## MnNiO2 [C2/m]
SevenNet-l3i5 (machine-learned potential) results
V/N: 10 A^3/atom